[r2SCAN molecular dynamics] H-terminated Si₀.₅Ge₀.₅(100)-(2×1), one H per dimer atom, with added O at 3.3 nm⁻², recoil ejection of SiO from the surface, kick along the outward normal to the group SiO as a whole with ligands that it shared with its neighbours, which has 3 Si-Ge and 1 O-Si bonds to the surface and whose Si lies 3.54 Å below the highest atom, 1.22 nm² cell at 0 K, one trajectory after a recoil of 14.81 eV: sphere-integrated magnetic moment on the SiO fragment after 69.55 fs = 0.40 μ_B, sphere-integrated magnetic moment on the SiO fragment after 80.13 fs = 0.36 μ_B, sphere-integrated magnetic moment on the SiO fragment after 92.13 fs = 0.22 μ_B, sphere-integrated magnetic moment on the SiO fragment after 104.11 fs = 0.26 μ_B, sphere-integrated magnetic moment on the SiO fragment after 115.8 fs = 0.03 μ_B, sphere-integrated magnetic moment on the SiO fragment after 127.72 fs = 0.01 μ_B